DFT results

Calculations on interstitial O in amorphous InGaZnO4 (at a site where it rests at charge 0 as a peroxide ion, with O bonded to Ga at 1.85 Å, In at 2.28 Å, In at 2.29 Å, and O bonded to Zn at 1.96 Å, In at 2.22 Å) with DD-PBE0 (remark: a learned potential made the glass; not checked against measurements, and a related check on crystals missed; a single hole may be bound too weakly; one site in one model) yield an E_CBM - E(-/0) of 0.95 eV, an E_CBM - E(2-/-) of 1.89 eV, an E(-/0) - E_VBM of 2.47 eV and an E(2-/-) - E_VBM of 1.53 eV.